Computed values

formula, symmetry, functional, remark, result
Rh6LaSiSb3, P-6m2, DFT (r2SCAN), -, nearest neighbours (Rh–Si) 2.46 Å; nearest neighbours (Rh–Sb) 2.60 Å; nearest neighbours (La–Sb) 3.19 Å
FeCe2O5, Pnma, r2SCAN+U, -, "electrons per atom (filled shells, Ce 5d) 1.3; band centre from the valence band top (filled shells, Ce 5d) -4.48 eV; electrons per atom (filled shells, Ce 4f) 1.0; band centre from the valence band top (filled shells, Ce 4f) -1.45 eV; electrons per atom (filled shells, Fe 3d) 5.7; band centre from the valence band top (filled shells, Fe 3d) -6.83 eV"
NiFeSi, P6_3/mmc, DFT (r2SCAN), -, volume 11.2 Å³ per atom
Au2RhZr, I4/mmm, DFT (r2SCAN), -, mean Bader charge (Zr) 1.82 e; mean Bader charge (Rh) -0.62 e; mean Bader charge (Au) -0.60 e
Li2Cd3Br8, C2/m, r2SCAN+rVV10 shifted to the HSE06 gap, -, refractive index at 589 nm (at 31° from a) 1.95; refractive index at 589 nm (along b) 1.96; refractive index at 589 nm (at 10° from c) 1.97
NbNi2Zn, P4/mmm, DFT (r2SCAN), -, mean Bader charge (Nb) 0.85 e; mean Bader charge (Ni) -0.52 e; mean Bader charge (Zn) 0.19 e
La3PtSb, Pnma, r2SCAN+rVV10, -, energy of formation -1.12 eV per atom
Li2PaPuCl8, P-1, r2SCAN+U, -, mean Bader charge (Li) 0.91 e; mean Bader charge (Pa) 2.40 e; mean Bader charge (Pu) 1.81 e; mean Bader charge (Cl) -0.75 e
Bi2In6Ir, Amm2, r2SCAN+rVV10, -, states at the Fermi level per eV per atom of its element (Ir 5d) 0.51; states at the Fermi level per eV per atom of its element (In 5s) 0.13; states at the Fermi level per eV per atom of its element (In 5p) 0.27; states at the Fermi level per eV per atom of its element (Bi 6s) 0.073; states at the Fermi level per eV per atom of its element (Bi 6p) 0.38
C4H9NO, P21/c, r2SCAN+rVV10, -, mean electron mass 3.20 electron masses
NiCoHf4P2, Pm, DFT (r2SCAN), -, states at the Fermi level per eV per atom of its element (Hf 5d) 0.62; states at the Fermi level per eV per atom of its element (Co 3d) 0.63; states at the Fermi level per eV per atom of its element (Ni 3d) 0.38; states at the Fermi level per eV per atom of its element (P 3p) 0.10
CeCaNa2Te4, P2/m, r2SCAN with spin–orbit coupling, -, valence spin splitting 0.00 meV; valence spin splitting coefficient α 0.00 eV Å; conduction spin splitting 0.00 meV; conduction spin splitting coefficient α 0.00 eV Å
RbNaTlSe2, C2/m, hybrid DFT (HSE06), -, theoretical band gap with spin-orbit coupling 0.00 eV
Y2ZrPt2, P4/mbm, DFT (r2SCAN), -, volume 22.7 Å³ per atom
PmBr2Cl, Cmcm, hybrid DFT (HSE06), 4f levels left out, theoretical band gap 4.13 eV
LaIn6Sn, Cmmm, DFT (r2SCAN), -, mean Bader charge (La) 1.26 e; mean Bader charge (In) -0.15 e; mean Bader charge (Sn) -0.39 e